We ran r²SCAN+rVV10 on a-Ti11.4Si10.8Nb9.5O68.3 (remark: a learned potential made the glass) and found that its density is 3.400 g/cm³, its Young's modulus is 80.938 GPa, its mean coordination of the cations is 4.852, its mean bond length is 1.828 Å and its formation energy is -3.009 eV/atom.
We ran r²SCAN+rVV10 on a-Ta20.6Hf9.3O70.1 (remark: a learned potential made the glass) and found that its density is 7.885 g/cm³, its Young's modulus is 89.031 GPa, its mean coordination of the cations is 5.805, its mean bond length is 2.008 Å and its formation energy is -3.210 eV/atom.
We ran r²SCAN+rVV10 on amorphous Si73Al27 oxynitride with 58% N (remark: a learned potential made the glass) and found that its density is 2.938 g/cm³, its Young's modulus is 184.638 GPa, its mean coordination of the cations is 4.045, its mean bond length is 1.743 Å and its formation energy is -1.847 eV/atom.
When a-Ta14.5Al11.8Hf6.6O67.1 is calculated with r²SCAN+rVV10 (remark: a learned potential made the glass), the density is 6.707 g/cm³, the Young's modulus is 102.917 GPa, the mean coordination of the cations is 5.359, the mean bond length is 1.944 Å and the formation energy is -3.198 eV/atom.
We ran r2SCAN meta-GGA on iron-aluminum-boron amorphous alloy (74 at.% Fe, 13 at.% Al and 13 at.% B) (remark: a learned potential made the glass) and found that its density is 6.76 g/cm³.
When amorphous germanium-antimony-tellurium-sulfur (23 at.% Ge, 20 at.% Sb, 19 at.% Te and 38 at.% S) is calculated with r²SCAN+rVV10 (remark: a learned potential made the glass), the density is 4.416 g/cm³, the Young's modulus is 22.434 GPa, the mean coordination is 2.700, the mean bond length is 2.515 Å and the formation energy is -0.130 eV/atom.
When a-Hf18.8Y12.4Zr6.4O48.6N13.7 is calculated with r²SCAN+rVV10 (remark: a learned potential made the glass), the density is 7.60 g/cm³.
When a-Al28.7Hf6.2Lu3.9O61.2 is calculated with r²SCAN+rVV10 (remark: a learned potential made the glass), the density is 5.117 g/cm³, the Young's modulus is 141.645 GPa, the mean coordination of the cations is 4.991, the mean bond length is 1.922 Å and the formation energy is -3.363 eV/atom.
When a-Si31.1Ca8.3O41.3N19.4 is calculated with r²SCAN+rVV10 (remark: a learned potential made the glass), the density is 2.76 g/cm³.
We ran r²SCAN+rVV10 on a-Sn16.5Al10.3In9.9O63.3 (remark: a learned potential made the glass) and found that its density is 5.904 g/cm³, its Young's modulus is 129.533 GPa, its mean coordination of the cations is 5.514, its mean bond length is 2.031 Å and its formation energy is -2.126 eV/atom.
When amorphous As26Se43S31 is calculated with r²SCAN+rVV10 (remark: a learned potential made the glass), the density is 3.71 g/cm³.
We ran r²SCAN+rVV10 on a-Y14.5Si12.9Al11.8O51.7N9.1 (remark: a learned potential made the glass) and found that its density is 3.85 g/cm³.
We ran r²SCAN+rVV10 on amorphous germanium-arsenic-tellurium-sulfur (12 at.% Ge, 30 at.% As, 26 at.% Te and 32 at.% S) (remark: a learned potential made the glass) and found that its density is 4.24 g/cm³.
We ran r²SCAN+rVV10 on a-(Hf0.72Zr0.17Ti0.11)O2 (remark: a learned potential made the glass) and found that its density is 8.200 g/cm³, its Young's modulus is 145.264 GPa, its mean coordination of the cations is 6.295, its mean bond length is 2.094 Å and its formation energy is -3.676 eV/atom.
We ran r²SCAN+rVV10 on a-Sn21.8Zn7.1Hf6.8O64.3 (remark: a learned potential made the glass) and found that its density is 7.06 g/cm³.
We ran r²SCAN+rVV10 on amorphous Ge30As6Te64 (remark: a learned potential made the glass) and found that its density is 5.34 g/cm³.